First-principles data

ωB97M(2)//PBE0-D3(BJ) gives the gas-phase reaction NbCl5(NMe3) → NbCl5 + NMe3 (remark: not checked against measurements) a bond dissociation enthalpy (BDE) at 298 K of 100.5 kJ/mol.
RPBE on rescaled r2SCAN geometries predicts that TiSi₂ (No. 70) has a bulk density of states at the Fermi energy of 0.397 states/(eV atom).
DFT-r2SCAN predicts that V_O in amorphous In-Zn-O (In:Zn = 1:3 at. ratio) (averaged across samples) (remark: a learned potential made the glass; not checked against measurements) has an Em (long-range, from the deepest site), q = +2 of 1.26 eV.
LAK on r2SCAN geometries predicts that an In atom (neighbours O at 2.08, 2.09, 2.11, 2.28 and 2.31 Å; nearest metal Ga at 3.06 Å; 3.32 Å from the defect) at interstitial H (charge 0; as H on metal; nearest metals Zn at 1.7 Å, Zn at 2.8 Å, Ga at 2.9 Å, In at 3.2 Å and In at 3.3 Å) in amorphous phase of In-Ga-Zn-O with 2:1:2 cation stoichiometry (remark: a learned potential made the glass; the structure isn't a minimum in HSE06; the isotropic part lacks core polarization; this form is never the stable one in HSE06) has an isotropic part of the ¹¹⁵In hyperfine tensor of -22.5 MHz, a ¹¹⁵In HFCC (smallest-magnitude principal component) of -22.0 MHz, an intermediate-magnitude principal value of the ¹¹⁵In hyperfine tensor of -22.1 MHz and a principal value of A(¹¹⁵In) with the largest magnitude of -23.3 MHz.
optB86b-vdW on r2SCAN geometries predicts that tantalum diffusion by exchange with a vacancy in Mo₂N (No. 141) (occupying the Mo lattice site, associated with a missing Mo atom) (remark: not checked against measurements; the host's order may not be its lowest; the perfect host can distort, which makes this less sure; a lower path may be missing; activation energies built on it missed their lab check) has a migration barrier Em (∥ [100]) of 2.63 eV and a peak energy of the highest impurity–vacancy exchange step, measured from the most strongly bound impurity–vacancy pair of 1.88 eV.
r2SCAN-D4//ωB97X-D3(BJ) predicts that the gas-phase ion-pair formation e⁻ + BCl3(NHMe2) → BCl2(NHMe2)⁺ + Cl⁻ + e⁻ (remark: not checked against measurements) has a thermochemical threshold at 0 K of 6.59 eV.
rev-vdW-DF2//r2SCAN+rVV10 predicts that MoO₂Cl₂ on C-type (bixbyite) Y₂O₃(111) after fluorination to 3.1 bridging F per square nanometre (coverage 0.52 per nm², reacted: split into MoO2Cl (on O and Y) and Cl (on Y), 1 Mo-Cl bond opened) (remark: not checked against measurements; other products may be lower) has a reactive chemisorption energy, gas-phase reference (negative = exothermic) of -2.54 eV.
r2SCAN+rVV10 gives the reaction [O]* + MoO2Cl2 → Cl* + [O]MoO2Cl* at a full inhibitor layer of butanoic acid (bound by nPrCOOH → C4H7O* + O* + ½ H2; 3.9 per nm²) on clean Mo(110) (surface cell area 1.54 nm²) a shorter reacting Mo–O bond distance at the saddle point of 2.10 Å, a longer active Mo-O distance in the transition state of 2.97 Å, a shorter reacting Mo–Cl bond distance at the saddle point of 2.32 Å and a longer active Mo-Cl distance in the transition state of 4.42 Å.
DFT-PBEsol predicts that polar orthorhombic (Pca21) HfO2 with La on 6.25% of the cation sites, Gd on 6.25% of the cation sites and compensating vacancies on 3.12% of the O sites (stress-free, one quasi-random Hf28La2Gd2O62 cell, uniform polarization reversal with oxygen crossing the cation planes, through Pbcm) (remark: the same calculation in r2SCAN+rVV10 missed its lab check; real films switch at far lower fields) has an intrinsic switching field from the maximum slope of the energy path, forward of 26.4 MV/cm and an intrinsic switching field from the maximum slope of the energy path, backward of 17.2 MV/cm.
DFT-r2SCAN gives a Zn atom (bonded to 4 O; 3.88 Å from the defect) at interstitial H (charge -1; as H on metal; nearest metals Zn at 1.6 Å, Zn at 1.8 Å, Zn at 3.3 Å, Ga at 3.4 Å and Ga at 3.7 Å) in underdense amorphous InGaZnO₄ of density 5.24 g/cm³ (remark: not checked against measurements; a learned potential made the glass; usually not the lowest form at this charge; without the cell's charged background, about 0.2 eV higher per unit of positive charge; with the core hole its sign may differ) an initial-state Zn 1s core-level binding energy shift relative to the Zn average in the defect-free film of -0.34 eV and an initial-state Zn 1s core-level binding energy shift relative to the same atom in the defect-free structure of 0.04 eV.
rev-vdW-DF2//r2SCAN+rVV10 predicts that the reaction OctPO3H2 → C8H18O3P* + H* (by O-H scission; OctPO3H2 = octylphosphonic acid) on bare Ru(0001) (1.57 nm² cell) (remark: r2SCAN+rVV10 missed its lab check on barriers; crowded by its periodic images) has an Ea from the adsorbed state of 0.32 eV and an apparent activation energy relative to the separated reactants of -1.55 eV.
scalar-relativistic MP2 predicts that an isolated neutral Cl–Cr atom pair (zero of energy at infinitely separated atoms, lowest electronic state obtained) (remark: not checked against measurements) has an E_int at R = 1.8 Å of -1.882 eV.
CCSD(T)//ωB97X-D3(BJ) gives the gas-phase dissociative ionization e⁻ + CF3OCF3 → CF3OCF2⁺ + F + 2 e⁻ (parent molecule: bis(trifluoromethyl) ether) a thermochemical threshold at 0 K of 13.55 eV.
DFT-HSE06 predicts that O at an interstitial site in amorphous Ga-Zn oxide (Ga:Zn = 2:1 at. ratio) (peroxide when q = 0, with d(O–Ga) = 1.85, 1.97 Å for one O, d(O–Zn) = 2.03 Å and d(O–Ga) = 2.13 Å for the other) (remark: a learned potential made the glass; not checked against measurements, and a related check on crystals missed; one site in one model) has a (0/-2) transition level above the valence band of 1.36 eV.
DFT-r2SCAN gives the rocksalt-ZrN(001)/fcc-Cu(111) interface (ordered bottom → top, 8:15 lateral supercell, strained ≤1.3%, close-packed directions in parallel) (remark: an idealized interface) an interlayer spacing (between the lower ZrN and the upper Cu) of 2.66 Å, a minimum interatomic distance d_min(N–Cu) from the lower ZrN slab to the upper Cu slab of 2.23 Å and a minimum interatomic distance d_min(Zr–Cu) from the lower ZrN slab to the upper Cu slab of 2.75 Å.
r2SCAN+rVV10 predicts that Pca2₁ HfO₂ with 3.12% Ca on cation sites, compensated by vacancies on 1.56% of O sites (stress-free, one Hf₃₁CaO₆₃ SQS, homogeneous ferroelectric reversal, oxygen shifting across the cation planes via the Pbcm phase) has a cell volume per cation at the saddle point of 32.52 Å³ and a calculated band gap Eg (at the transition state) of 3.79 eV.